Compound & Space group & Case & Theory & Remark & Result \\
\hline
monoclinic HfO2 & P21/c & S on O's site, on the O site with 3 Hf neighbours at a mean 2.08 Å, net spin 0 μB at charge +8 and 1 μB at charge +7 & DD-r2SCAN & it has rearranged away from the named sites; the same atoms are lower as another defect; one charge is never the lowest (negative U); an unsure charge correction; the carrier changes its orbital on the way; one vibration describes it poorly; from an extrapolated curve; such barriers missed their lab check, and real ones can be far lower & classical activation energy for electron capture at charge +8, from the CC diagram 0.03 eV \\
zinc-blende Si$_{0.5}$Ge$_{0.5}$ & - & Si vacancy (V$_{Si}$), ordered alloy, total magnetic moment 2 μB for q = 0 and 3 μB for q = -1, metastable configuration for q = 0 & DFT (r2SCAN) & the spin is unsure; from an extrapolated curve; such barriers missed their lab check, and real ones can be far lower & classical activation energy for electron capture at charge 0, from the CC diagram 0.64 eV; classical barrier to hole trapping by the defect in charge state -1, from configuration-coordinate curves 0.42 eV \\
β-Si3N4 & P63/m & C on Si's site next to interstitial H, net spin 1 μB at charge 0 and 0 μB at charge -1, in a metastable form at charge 0 & HISS & it has rearranged away from the named sites; one charge is never the lowest (negative U); such barriers missed their lab check, and real ones can be far lower & classical barrier to hole trapping by the defect in charge state -1, from configuration-coordinate curves 0.52 eV; Marcus barrier for hole capture in charge state -1 0.41 eV \\
wurtzite GaN & - & Si replacing N (Si$_{N}$), spin-polarized, total moment 1 μB at charge state +2 and 2 μB at charge state +1, not the lowest-energy structure but a metastable one at charge state +2 & DD-r2SCAN & one charge is never the lowest (negative U); the same atoms are lower as another defect; the carrier changes its orbital on the way; from an extrapolated curve; such barriers missed their lab check, and real ones can be far lower & classical barrier to hole trapping by the defect in charge state +1, from configuration-coordinate curves 0.01 eV \\
α-quartz SiO2 & P3221 & vacancy of Si, net spin 0 μB at charge 0 and 1 μB at charge -1, in a metastable form at charge 0 & HISS & may be a broken-symmetry spin state; one charge is never the lowest (negative U); one vibration describes it poorly; the carrier changes its orbital on the way; from an extrapolated curve; such barriers missed their lab check, and real ones can be far lower & classical barrier to hole trapping by the defect in charge state -1, from configuration-coordinate curves 0.84 eV \\
3C-SiC & F$\bar{4}$3m, No. 216 & Ni replacing Si (Ni$_{Si}$), overall spin moment 0 μB when the defect charge is +2, 1 μB when it is +1 & DFT (r2SCAN) & such barriers missed their lab check, and real ones can be far lower & classical barrier to hole trapping by the defect in charge state +1, from configuration-coordinate curves 0.05 eV; Marcus barrier for hole capture in charge state +1 0.05 eV \\
beta-Ga2O3 & C2/m & N on O's site, on the O site with 3 Ga neighbours at a mean 1.87 Å, net spin 0 μB at charge +1 and 1 μB at charge 0 & HISS & a lower electronic state was found; one vibration describes it poorly; from an extrapolated curve; such barriers missed their lab check, and real ones can be far lower & classical activation energy for electron capture at charge +1, from the CC diagram 0.17 eV; activation barrier for capture of an electron at charge +1, Marcus model 0.01 eV \\
monoclinic ZrO$_{2}$ & - & Te replacing O (Te$_{O}$), O site, CN = 4 (Zr), d$_{avg}$ = 2.21 Å, M = 1 μB (q = +3), 0 μB (q = +2), metastable at q = +2 & hybrid DFT (HSE06) & it has rearranged away from the named sites; one charge is never the lowest (negative U); from an extrapolated curve; such barriers missed their lab check, and real ones can be far lower & classical activation energy for electron capture at charge +3, from the CC diagram 0.52 eV \\
diamond cubic Si & Fd$\bar{3}$m, No. 227 & substitutional Mn (Mn$_{Si}$), overall spin moment 4 μB when the defect charge is -1, 5 μB when it is -2 & DD-r2SCAN & such barriers missed their lab check, and real ones can be far lower & classical activation energy for electron capture at charge -1, from the CC diagram 0.00 eV; activation barrier for capture of an electron at charge -1, Marcus model 0.00 eV; Marcus barrier for hole capture in charge state -2 2.21 eV \\
hafnon (HfSiO$_{4}$) & - & H in an interstitial position (H$_{i}$), overall spin moment 0 μB when the defect charge is +1, 1 μB when it is 0 & DFT (r2SCAN) & one charge is never the lowest (negative U); the carrier changes its orbital on the way; one vibration describes it poorly; such barriers missed their lab check, and real ones can be far lower & classical barrier to hole trapping by the defect in charge state 0, from configuration-coordinate curves 0.15 eV \\
InGaZnO4 & P2/m & N on O's site, with its cations ordered, on the O site with 3 In + 1 Zn neighbours at a mean 2.12 Å, net spin 1 μB at charge +4 and 2 μB at charge +3, in a metastable form at charge +3 & DFT (r2SCAN) & it has rearranged away from the named sites; one charge is never the lowest (negative U); an unsure charge correction; from an extrapolated curve; such barriers missed their lab check, and real ones can be far lower & classical activation energy for electron capture at charge +4, from the CC diagram 0.03 eV; activation barrier for capture of an electron at charge +4, Marcus model 0.05 eV; Marcus barrier for hole capture in charge state +3 0.13 eV \\